Computed values

r2SCAN-D4//ωB97X-D3(BJ) gives the gas-phase dissociation BCl3(NMe3) → BCl2(NMe3) + Cl (remark: not checked against measurements) a bond dissociation energy at 0 K of 4.76 eV.